DFT results

According to TPSS, AgLi in #63 (remark: doubtful: it includes the strain energy of another functional's geometry) has an E_f of -0.11 eV per atom.
At the SevenNet-l3i5 (machine-learned potential) level, IrNiGeSi in Pmn21 shows an E_f of -0.48 eV per atom.
According to PBEsol, MnFeGa2 in P4/mmm has an E_f of -0.13 eV per atom.
At the PBE level, Zr2S3Te in R-3m shows an E_f of -1.52 eV per atom.